DFT results

hexagonal close-packed Ir, under 20 GPa by PBEsol (remark: doubtful) → mean magnitude of the group velocity on the Fermi surface 5.795 10⁵ m/s
AgAl2Cu [P4mm], with the lattice vectors of AgCuIn2 by LDA (remark: doubtful) → mean magnitude of the group velocity on the Fermi surface 9.183 10⁵ m/s
ordered W0.25Mo0.75 [Cmmm], -3% [010] uniaxial strain by r²SCAN (remark: doubtful) → mean magnitude of the group velocity on the Fermi surface 7.572 10⁵ m/s, total energy per atom referenced to zero strain 14.01 meV per atom
CdNa2Pb [F-43m] by PBE (remark: doubtful) → mean magnitude of the group velocity on the Fermi surface 7.351 10⁵ m/s
AgCuIn [I4mm] by rSCAN (remark: doubtful) → mean magnitude of the group velocity on the Fermi surface 12.35 10⁵ m/s
Cu2InSb [P4/mmm] by PBEsol → mean magnitude of the group velocity on the Fermi surface 9.814 10⁵ m/s
WSi2 [P6/mmm] by PBE (remark: doubtful) → mean magnitude of the group velocity on the Fermi surface 7.433 10⁵ m/s
AsAuClTl [P3m1], under 1 GPa by rev-vdW-DF2 (remark: doubtful) → mean magnitude of the group velocity on the Fermi surface 3.194 10⁵ m/s
Cu3Ni [Pmm2] by rSCAN (remark: doubtful) → mean magnitude of the group velocity on the Fermi surface 4.732 10⁵ m/s
ordered Hf0.5Ti0.5Si [Cmmm] by MS2 (remark: doubtful) → mean magnitude of the group velocity on the Fermi surface 3.959 10⁵ m/s
AgCuPd2 [Fm-3m] by PBEsol → mean magnitude of the group velocity on the Fermi surface 3.137 10⁵ m/s
HgPbBi2 [P3m1] by PBEsol (remark: doubtful) → mean magnitude of the group velocity on the Fermi surface 4.139 10⁵ m/s
ordered Nb0.5Ta0.5Co [P4/mmm] by revPBE → mean magnitude of the group velocity on the Fermi surface 3.432 10⁵ m/s, maximum atom-resolved spin moment 1.456 μB
Te [C2/m] by PBE+D2 (remark: doubtful) → mean magnitude of the group velocity on the Fermi surface 8.135 10⁵ m/s
As2Ta [I4/mmm] by r2SCAN+rVV10 (remark: doubtful) → mean magnitude of the group velocity on the Fermi surface 9.339 10⁵ m/s
Cu2Ni [I4/mmm] by rev-vdW-DF2 → mean magnitude of the group velocity on the Fermi surface 4.587 10⁵ m/s
PbSb2Si [R3m], under 1 GPa by SCAN → mean magnitude of the group velocity on the Fermi surface 9.160 10⁵ m/s
FeCoPdNi [Pmmm], -3% biaxial strain in the (100) plane by PBE (remark: doubtful) → mean magnitude of the group velocity on the Fermi surface 3.505 10⁵ m/s
Au2NiAg [F-43m], at 10 GPa by PBE → mean magnitude of the group velocity on the Fermi surface 5.895 10⁵ m/s
B2 PdCu [Pm-3m] by LDA (VWN) → mean magnitude of the group velocity on the Fermi surface 3.674 10⁵ m/s
AuSbSe2 [P4mm] by r2SCAN+D3(BJ) → mean magnitude of the group velocity on the Fermi surface 9.994 10⁵ m/s
Ni3Zn [Pm-3m] by PBEsol (remark: doubtful) → mean magnitude of the group velocity on the Fermi surface 2.418 10⁵ m/s
L12 FePd3 by PBE → mean magnitude of the group velocity on the Fermi surface 3.069 10⁵ m/s, spin polarization P close to the Fermi level -47.64 %, maximum atom-resolved spin moment 3.272 μB [lab value: ordered moment = 2.7 μB (Cu3Au type, for Fe)]
Cu3Au-type InPt3 by LDA → mean magnitude of the group velocity on the Fermi surface 3.989 10⁵ m/s, Hill-averaged shear modulus GH 79.22 GPa, Young's modulus (Voigt–Reuss–Hill average) 214.6 GPa, C11 318.8 GPa, C12 208.6 GPa, C44 101.0 GPa